Calculated properties

GaP(110) contacted by Al / r2SCAN with HSE06 band edges (remark: this method failed a lab check: a barrier's change between two contacts on one III–V crystal; this method failed a lab check: a barrier's change between two nitrides or other such compounds on Si or Ge) / electron barrier: 1.31 eV / hole barrier: 0.920 eV [expt.: Al on GaP: Schottky barrier for electrons = 1.05 eV (298 K, chemically prepared surface, photoresponse), Schottky barrier for holes = 1.17 eV (interface Fermi level above valence-band maximum)]